DFT results

At the DFT-HSE06 level, Ge on Al's site next to Zr on Al's site in alpha-Al2O3 (R-3c) (charge +1, spin 1/2, about C3 symmetry, nucleus: Al with 6 O at 1.82 to 2.03 Å, 3.76 Å from the atom with the most spin, mean of 3 alike) (remark: this charge is never the stable one) shows a ²⁷Al CQ of 3.77 MHz, an asymmetry of the EFG tensor of 0.88, a net spin within the atom's Voronoi cell of 0.003 electrons, a net s-electron spin within the atom's projector augmented-wave sphere of 0.001 electrons, a p-projected spin magnetization within the atom's PAW sphere of 0.001 electrons and a d-orbital spin population in the atom's PAW sphere of 0.001 electrons. According to PBEsol on HSE06 geometries, a nearest-neighbor Al_Ge–Al_Ge pair in rutile germania (charge -1, spin 1/2, about Cs symmetry, nucleus: Al with 6 O at 1.84 to 1.97 Å, part of the defect, 1.97 Å from the atom with the most spin) has a ²⁷Al CQ of -4.37 MHz and a net spin within the atom's Voronoi cell of -0.004 electrons. According to r2SCAN on HSE06 geometries, Ca on Al's site next to Mg on Al's site in wurtzite AlN (P63mc) (charge 0, spin 1, about Cs symmetry, nucleus: Al with 4 N at 1.83 to 1.92 Å, 1.92 Å from the atom with the most spin, mean of 2 alike) (remark: the ground state is unsure) has a ²⁷Al CQ of 7.02 MHz and a net spin within the atom's Voronoi cell of -0.006 electrons. According to DD-PBE0 on HSE06 geometries, a nearest-neighbor Be_C–Al_C pair in carbon (Fd-3m, cubic) (charge 0, spin 1/2, about Cs symmetry, nucleus: Al with 6 C at 1.87 to 2.22 Å and 1 Be at 1.94 Å, part of the defect, 1.97 Å from the atom with the most spin) (remark: the sign means little, as η is near 1) has a ²⁷Al CQ of 9.95 MHz. According to r2SCAN on HSE06 geometries, a nearest-neighbor Sc_Zr–Al_Zr pair in monoclinic zirconium dioxide (P21/c, monoclinic) (charge -1, spin 1/2, about C1 symmetry, nucleus: Al with 6 O at 1.86 to 2.05 Å, part of the defect, 2.05 Å from the atom with the most spin) (remark: this charge is never the stable one) has a ²⁷Al CQ of 4.52 MHz and a net spin within the atom's Voronoi cell of -0.008 electrons. According to DFT-HSE06, a nearest-neighbor Li_Ga–Al_Ga pair in gallium nitride (charge 0, spin 1, about C1 symmetry, nucleus: Al with 4 N at 1.84 to 1.92 Å, part of the defect, 3.86 Å from the atom with the most spin) has a ²⁷Al CQ of -5.30 MHz, an asymmetry of the EFG tensor of 0.37, a net spin within the atom's Voronoi cell of -0.001 electrons and a p-projected spin magnetization within the atom's PAW sphere of -0.001 electrons. At the DFT-HSE06 level, a nearest-neighbor Ti_Hf–Al_Zr pair in HZO (Pc, monoclinic) (polar orthorhombic phase, Hf and Zr in alternate (001) planes, charge -2, spin 1/2, about C1 symmetry, nucleus: Al with 6 O at 1.91 to 2.12 Å, part of the defect, 4.11 Å from the atom with the most spin) shows a ²⁷Al CQ of -4.30 MHz, an asymmetry of the EFG tensor of 0.61 and a net spin within the atom's Voronoi cell of 0.000 electrons. According to r2SCAN on HSE06 geometries, Al on La's site next to F on O's site in hexagonal La2O3 (P-3m1) (charge 0, spin 1/2, on the O site with 6 La at a mean 2.73 Å, about C1 symmetry, nucleus: Al with 4 O at 1.79 to 1.81 Å, part of the defect, 3.95 Å from the atom with the most spin) (remark: the cell is far too small for this state) has a ²⁷Al CQ of 7.81 MHz and a net spin within the atom's Voronoi cell of 0.004 electrons. According to DFT-HSE06, a nearest-neighbor Si_Hf–Al_Si pair in hafnium silicate (I41/amd, tetragonal) (charge -2, spin 1/2, about C1 symmetry, nucleus: Al with 4 O at 1.72 to 1.75 Å, part of the defect, 3.34 Å from the atom with the most spin) has a ²⁷Al CQ of -9.32 MHz, an asymmetry of the EFG tensor of 0.53, a net spin within the atom's Voronoi cell of 0.002 electrons, a p-projected spin magnetization within the atom's PAW sphere of 0.001 electrons and a d-orbital spin population in the atom's PAW sphere of 0.001 electrons. At the DFT-HSE06 level, a nearest-neighbor F_i–Al_Si pair in 4H-silicon carbide (4H polytype, charge -1, spin 1/2, on the hexagonal site of Si, about C1 symmetry, nucleus: Al with 1 F at 1.77 Å and 3 C at 1.94 to 1.99 Å, part of the defect, 2.44 Å from the atom with the most spin) (remark: this charge is never the stable one) shows a ²⁷Al CQ of 21.7 MHz, an asymmetry of the EFG tensor of 0.13, a net spin within the atom's Voronoi cell of 0.048 electrons, a net s-electron spin within the atom's projector augmented-wave sphere of -0.001 electrons, a p-projected spin magnetization within the atom's PAW sphere of 0.012 electrons and a d-orbital spin population in the atom's PAW sphere of 0.008 electrons. At the DD-PBE0 on HSE06 geometries level, a nearest-neighbor Si_N–Al_Si pair in β-silicon nitride (charge +1, spin 1/2, on the N site with 3 Si at a mean 1.73 Å, about C1 symmetry, nucleus: Al with 3 N at 1.77 to 1.79 Å and 1 Si at 2.49 Å, part of the defect, 2.49 Å from the atom with the most spin) (remark: this charge is never the stable one) shows a ²⁷Al CQ of 24.7 MHz and a net spin within the atom's Voronoi cell of 0.096 electrons.